{"formula": "W2SeTe3", "case": "Mo_W (next to 2 Se and 4 Te) in a sheet, 1 in 12", "xc": "HSE06", "theoretical widest gap near the Fermi level [eV]": 1.583, "theoretical gap between filled and empty levels [eV]": 1.583}
{"formula": "CsRhSe2", "sg": "R3m", "case": "neutral Se vacancy (site 1 of 2), 28-atom cell", "xc": "HSE06", "theoretical widest gap near the Fermi level [eV]": 0.887, "theoretical gap between filled and empty levels [eV]": 0.887}
{"formula": "paraelectric antimony sulfoiodide", "case": "neutral Cu_i, 24-atom cell", "xc": "r2SCAN+rVV10", "theoretical widest gap near the Fermi level [eV]": 1.567, "theoretical gap between filled and empty levels [eV]": 0.000, "measured": "undoped SbSI (paraelectric, Pnma): optical gap = 1.95 eV (300 K, optical absorption edge)"}
{"formula": "vacancy-ordered double perovskite potassium hexachlorotitanate", "xc": "DD-RSH-CAM", "theoretical widest gap near the Fermi level [eV]": 5.407, "theoretical gap between filled and empty levels [eV]": 5.407}
{"formula": "zinc-blende HgSe", "sg": "F-43m", "case": "Sn substituting for Hg, 1 in 16", "xc": "PBE0-1/3", "theoretical widest gap near the Fermi level [eV]": 1.218, "theoretical gap between filled and empty levels [eV]": 1.218, "measured": "undoped HgSe (F-43m): band gap = 0.0 eV (zero-gap material)"}
{"formula": "lambda-manganese dioxide", "case": "Fe_Mn, 1 in 8", "xc": "HSE06", "remark": "not the ground state", "theoretical widest gap near the Fermi level [eV]": 2.909, "theoretical gap between filled and empty levels [eV]": 2.909, "net spin moment of the cell [μB]": 23, "largest spin moment on one atom [μB]": 3.034, "measured": "undoped MnO2 (phase not stated): band gap = 0.25 eV"}
{"formula": "monoclinic Cu2K3RbAs2", "sg": "Pm", "case": "neutral V_As (8-fold site), 32-atom cell", "xc": "RS-DDH", "remark": "doubtful: a label or description may not fit the structure that was computed", "theoretical widest gap near the Fermi level [eV]": 0.920}
{"formula": "orthorhombic Al5Ga3As8", "sg": "Pmm2", "xc": "DSH", "theoretical widest gap near the Fermi level [eV]": 2.144, "theoretical gap between filled and empty levels [eV]": 2.144}